First-principles data

Crystal  System  Theory  Remark  Result
AlN(0001) with 3/4 ML NH2 and 1/4 ML NH3 on the top-layer Al atoms  reaction N-H* + Ru(EtCp)2 → N-Ru(EtCp)* + EtCpH (Ru(EtCp)2 = bis(ethylcyclopentadienyl)ruthenium), 1.00 nm² supercell  HSE06-D3(BJ)//r²SCAN+rVV10  not checked against measurements; the gaseous product is hardly bound there; the polar slab has an unscreened field  reaction energy from the separated reactants to the adsorbed products 2.77 eV
decomposition of adsorbed CCCCC to adsorbed CCCC and adsorbed atomic carbon on Al/Ir-terminated IrAl(110)  -  optB88-vdW//rev-vdW-DF2  not checked against measurements  reaction energy for separately adsorbed reactants and products 0.47 eV
CH2NH2* dissociation into CH2* and NH2* on the Al/Co-terminated CoAl(110) surface  -  r²SCAN+rVV10//rev-vdW-DF2  not checked against measurements; the slab's lower magnetic state isn't used  reaction energy for separately adsorbed reactants and products -0.48 eV
cleavage of iodine from surface-bound SiF3I, with SiF3 and I both staying adsorbed, on NbSi2(10-12) terminated by silicon  -  rev-vdW-DF2  not checked against measurements  reaction energy for separately adsorbed reactants and products -1.33 eV
Ti(HI)(NH)I3* dissociation into Ti(NH)I3* and HI* on the N/Ti-terminated TiN(100) surface  -  rev-vdW-DF2  this method puts whole depositions too far uphill  reaction energy for separately adsorbed reactants and products -0.13 eV
amorphous HfO2 with 6.7 F per nm²  reaction BuSH → SBu* + H* (by S-H scission; BuSH = butanethiol), 1.19 nm² cell  ωB97M-V//r²SCAN+rVV10  not checked against measurements; one patch of a glass that a learned potential made; the slab has a lower form  reaction energy from the separated reactants to the adsorbed products -0.54 eV
bare Ru(0001)  reaction Ru(EtCp)2 → C14H17Ru* + H* (by C-H scission; Ru(EtCp)2 = bis(ethylcyclopentadienyl)ruthenium) at a full inhibitor layer of trimethylamine (bound by NMe3 → C3H8N* + ½ H2; 3.2 per nm²), 1.57 nm² cell  rev-vdW-DF2//r²SCAN+rVV10  not checked against measurements  reaction energy from the separated reactants to the adsorbed products -0.05 eV
the reaction CH3* + O* → CH2* + OH* on Cu(111)  -  optB88-vdW//rev-vdW-DF2  not checked against measurements  reaction energy for separately adsorbed reactants and products 0.25 eV
CFO(a) → CO(a) + F(a) on the Ir(111) facet  -  rev-vdW-DF2  not checked against measurements  reaction energy for separately adsorbed reactants and products -0.64 eV
a-SiO2 (4.1 Si-CH3/nm²)  etch step (*O)3Si(CH3) + HF(g) + NH3(g) → (*O)2SiF(CH3) + *OH + NH3(g) (HF breaking the Si-O back bond, with NH3 as the proton's relay), Si site with initial Si-O bond lengths of 1.62, 1.64 and 1.67 Å and Si-C of 1.85 Å, cleavage of the 1.62 Å bond, 1.45 nm² surface cell  HSE06-D3(BJ)//r²SCAN+rVV10 with a CCSD(T) cluster correction  not checked against measurements; may include the release of crowding strain; one patch of a glass that a learned potential made; one site of one small amorphous model  ΔE (separated reactants → separated products) -0.07 eV; final-state energy relative to the separated reactants (products still adsorbed) -0.54 eV
AlH3(N(CH3)3)* decomposition to AlH3* and N(CH3)3* on the aluminum-terminated (110) surface of Al3Ta  -  optB88-vdW//rev-vdW-DF2  this method puts whole depositions too far uphill  reaction energy for separately adsorbed reactants and products -0.26 eV
dissociation of adsorbed MoO((CH3)3CN) into adsorbed MoO and adsorbed (CH3)3CN on Mo(321)  -  r²SCAN+rVV10//rev-vdW-DF2  this method puts whole depositions too far uphill  reaction energy for separately adsorbed reactants and products 0.04 eV
CC(O)CC(CF3)O(ads) → CC(O)CC(CF2)O(ads) + F(ads) on Al-terminated θ-phase CuAl2(001)  -  r²SCAN+rVV10//rev-vdW-DF2  not checked against measurements; the surface itself rearranges  reaction energy for separately adsorbed reactants and products -1.57 eV
a-Si3N4 with 4.3 NH2/nm² and 4.3 NH/nm²  reaction N-H* + Mo(NMe2)4 → N-Mo(NMe2)3* + HNMe2 (Mo(NMe2)4 = tetrakis(dimethylamido)molybdenum) at a full inhibitor layer of acetic acid (bound by AcOH + NH2* → C2H3O2* + NH3; 4.3 per nm²), less one molecule per cell,, 1.16 nm² supercell  HSE06-D3(BJ)//r²SCAN+rVV10  not checked against measurements; its edge-sharing tetrahedra may be unusually reactive; its electronic state is in doubt; one patch of a glass that a learned potential made; the slab has a lower form  reaction energy from the separated reactants to the adsorbed products 0.03 eV
hydroxylated monoclinic ZrO2(-111), with 4.5 bridging OH per nm²  reaction O-H* + Mo(NtBu)2(NMe2)2 → O-Mo(NtBu)(NHtBu)(NMe2)2* (Mo(NtBu)2(NMe2)2 = bis(tert-butylimido)bis(dimethylamido)molybdenum), 1.33 nm² cell  r²SCAN+rVV10  not checked against measurements; the product is barely a minimum  reaction energy from the separated reactants to the adsorbed products -1.92 eV
adsorbate-free Ti(0001)  etch step CCl4(g) → CCl (on 4 Ti) + 3 Cl (each on 3 Ti) (CCl4 breaking its C-Cl bond), 1.19 nm² surface cell  RPBE//r²SCAN+rVV10  not checked against measurements; its electronic state is in doubt; r2SCAN+rVV10's magnetism here may be an artefact  energy of the product relative to the separated reactants -9.58 eV
the reaction H2O* → OH* + H* on Al-terminated Al3Ti(110)  -  rev-vdW-DF2  not checked against measurements  reaction energy for separately adsorbed reactants and products -0.92 eV
reaction Rh(CH3C(O)CHC(CH2)O)(cod)* → Rh(cod)* + CH3C(O)CHC(CH2)O* on Rh(111)  cod: 1,5-cyclooctadiene  r²SCAN+rVV10//rev-vdW-DF2  this method puts whole depositions too far uphill; the slab's lower magnetic state isn't used  reaction energy for separately adsorbed reactants and products 0.14 eV
surface reaction SiIN(CH3)2_ads → N(CH3)2_ads + SiI_ads on TaSi2(10-12), Si termination  -  optB88-vdW//rev-vdW-DF2  not checked against measurements  reaction energy for separately adsorbed reactants and products -0.22 eV
H-covered Si(001)-2×1, with its top layer of Ge  reaction H* + H* → H2(g) (recombinative desorption) at neighbouring atoms of two dimers in one row (Ge-H and Ge-H), 2.36 nm² surface cell  rev-vdW-DF2//r²SCAN+rVV10  not checked against measurements  reaction energy including product desorption 1.53 eV
hydrogenated amorphous silicon carbonitride (SiCN:H) with 39% H (modelled as Si36N22C28H54)  reaction Si-CH3 + NH3 → Si-NH2 + CH4 of one molecule with one Si-CH3 bond, at one 1.86 Å bond picked for a low transition state, with the attacked Si bonded to 2 N and 2 C, and the leaving C to 3 H and 1 Si at angles of 110°, 111° and 112° to the bond  r²SCAN on r²SCAN+rVV10 geometries  the same calculation in r2SCAN+rVV10 missed its lab check on reaction energies; the glass is a bond-switching model  reaction energy ΔE (from the isolated molecule and bare glass, byproduct released as gas, negative if favorable) -0.73 eV
reaction CNH2* → NH2* + C* on Si-terminated HfSi(210) (axes b < c < a)  -  optB88-vdW//rev-vdW-DF2  not checked against measurements; the surface itself rearranges  reaction energy for separately adsorbed reactants and products 0.17 eV
NH2/OH/NH-terminated amorphous Si2N2O (1.7, 3.4 and 3.4 groups/nm², respectively)  reaction N-H* + MoF6 → N-MoF5* + HF, 1.18 nm² supercell  r²SCAN+rVV10  not checked against measurements; its edge-sharing tetrahedra may be unusually reactive; one patch of a glass that a learned potential made; other bonds change too; the adsorbed by-product has given its proton to another atom; the slab has a lower form  reaction energy from the separated reactants to the adsorbed products -1.00 eV; by-product desorption energy 1.04 eV
non-crystalline SiBCN with 8 atom % H (represented by Si28B24N54C8H10)  reaction B-N + H2 → B-H + H-N of one molecule with one B-N bond, local geometry of one bond chosen for a low-lying saddle point: length 1.46 Å, target B attached to 1 N and 2 C, departing N attached to 1 B and 2 Si at 98° and 130° relative to the bond  r²SCAN+rVV10  this method missed its lab check on reaction energies; the glass is a bond-switching model; this glass's gap and easiest reactions may be those of defects; the attacked bond doesn't fully break  reaction energy ΔE referenced to the isolated molecule and the bare glass, negative if favorable -0.66 eV
elementary step AlI2* → AlI* + I* at the Al/Sc-terminated (111) surface of Al3Sc  -  RPBE//rev-vdW-DF2  this method puts whole depositions too far uphill  reaction energy for separately adsorbed reactants and products -0.38 eV
the reaction CH3C(O)CHC(CH2)O* → CH2C(O)CHC(CH2)O* + H* on Ni/Si-terminated NiSi(010) (axes b < a < c)  -  RPBE//rev-vdW-DF2  not checked against measurements  reaction energy for separately adsorbed reactants and products 0.19 eV
the reaction SiF3I* → SiF2I* + F* on Si-terminated hexagonal MoSi2(10-11)  -  rev-vdW-DF2  not checked against measurements  reaction energy for separately adsorbed reactants and products -0.64 eV
tetragonal SrTiO3(001) (clean, SrO-terminated)  etch step *Sr + *OH + HBr(g) → *Sr-Br + H2O(g) (HBr turning OH into H2O, with its Br going to Sr; once the site has reacted with 1 HBr), 1.21 nm² surface cell  RPBE//r²SCAN+rVV10  not checked against measurements; other bonds change too  lowest reaction energy found among the sites, separated reactants to separated products -1.15 eV
reaction Ti(N(CH3)2)2Cl2* + SiI3* → Ti(N(CH3)2)2Cl* + SiClI3* on Si-terminated C54-TiSi2(111)  -  RPBE//rev-vdW-DF2  this method puts whole depositions too far uphill  reaction energy for separately adsorbed reactants and products 1.01 eV
otherwise H-covered Si(001)-2×1  reaction Cl* + H* → HCl(g) (recombinative desorption) at neighbouring atoms of two dimers in one row (Si-Cl and Sn-H), 2.36 nm² cell  HSE06-D3(BJ)//r²SCAN+rVV10 with a ωB97M-V cluster correction  not checked against measurements  reaction energy including product desorption 2.73 eV; reaction energy to the adsorbed products, before desorption 2.32 eV; product desorption energy 0.41 eV
clean Si(001)-2×1 with rebonded SB steps  reaction GeCl2(g) → GeCl2* (addition to dangling bonds; the Ge atom bridges the two sites) at the two atoms of the upper terrace's last dimer (bare Si and bare Si), 4.73 nm² cell  HSE06-D3(BJ)//r²SCAN+rVV10  not checked against measurements; other bonds change too; the steps were kept buckled, though a level form with spins is lower in some methods  E(product) − E(separated reactants) -1.82 eV
CHNC* dissociation into CH* and CN* on the Co/Si-terminated CoSi(100) surface  -  rev-vdW-DF2  not checked against measurements  reaction energy for separately adsorbed reactants and products -0.10 eV